{"formula": "alpha-Ga4GeO8", "sg": "C2/m", "xc": "PBE0@PBE", "computed E_g [eV]": 4.8}
{"formula": "Fe3Co2", "sg": "I4/mmm", "case": "biaxially strained by +1.5% in the (001) plane", "xc": "revPBE", "density of states within about 0.2 eV of the Fermi energy [states/eV per atom]": 0.626, "spin polarization ratio near the Fermi energy [%]": -54.14, "maximum site-projected spin moment [μ_B]": 2.787}
{"formula": "NaScBi2As2", "sg": "Pmm2", "xc": "PET-OMat-S (machine-learned potential)", "Voigt–Reuss–Hill shear modulus [GPa]": 14.44, "Young's modulus (Voigt–Reuss–Hill average) [GPa]": 37.92, "Poisson's ratio from the Hill-averaged bulk and shear moduli": 0.313, "polycrystalline longitudinal elastic wave velocity v_l [km s⁻¹]": 2.809, "v_t (polycrystal) [km s⁻¹]": 1.465, "Debye temperature derived from elastic moduli [K]": 164.4}
{"formula": "BeCdHgSe3", "sg": "P3m1", "xc": "DFT-PBEsol", "C33 [GPa]": 119.1, "C44 [GPa]": 15.94, "Poisson's ratio from the Hill-averaged bulk and shear moduli": 0.354, "polycrystalline longitudinal elastic wave velocity v_l [km s⁻¹]": 3.534, "v_t (polycrystal) [km s⁻¹]": 1.678, "Debye temperature derived from elastic moduli [K]": 193.9}